1. cubic diamond (C), oxygen–oxygen defect pair (O_C–O_C), charge -1, spin 1/2, about Cs symmetry, nucleus: C with 3 C at 1.46 to 1.47 Å, 4.36 Å from the atom with the most spin: HSE06 isotropic HFCC for ¹³C 19.2 MHz, ¹³C anisotropic hyperfine parameter b (A∥ = a + 2b) 6.23 MHz, local spin population from Voronoi analysis 0.051 electrons, s-orbital spin population in the atom's PAW sphere 0.004 electrons, Np↑ − Np↓ in the atom's PAW sphere 0.033 electrons
2. 4H-SiC (P6₃mc), chlorine–aluminum defect pair (Cl_C–Al_Si), 4H polytype, charge -1, spin 1/2, on the hexagonal site of C and the quasi-cubic site of Si, about C1 symmetry, nucleus: C with 4 Si at 1.88 to 1.89 Å, 4.39 Å from the atom with the most spin, mean of 2 alike: r²SCAN on HSE06 geometries (remark: in a test radical the isotropic part was over 25% off the all-electron value) isotropic HFCC for ¹³C 24.9 MHz, ¹³C anisotropic hyperfine parameter b (A∥ = a + 2b) 1.27 MHz